First-principles data

formula	case	functional	mass-weighted displacement ΔQ between the charge states (-1/-2) [amu^½ Å]	largest displacement of an atom between the charge states (-1/-2) [Å]
m-hafnium oxide	Cu-for-Hf substitution, spin state with total moment 2 μB for defect charge -1 and 1 μB for defect charge -2, metastable form of the defect at charge -1	HISS	3.63	0.18